## Ti2NbAl3(10-10) slab (space group P-3m1), t_film = 11.7 Å
PBEsol results
work function: 4.13 eV

## NbMo(110) slab (space group I41/amd), t_film = 6.7 Å
PBE results
work function: 4.17 eV

## CuFeI4 (space group P2/m), atomically thin sheet, 1L
rev-vdW-DF2 results
work function: 5.51 eV

## Ag2In3 (space group P-3m1), (0001) surface, 17.5 Å film
r2SCAN+D4 results
work function: 4.37 eV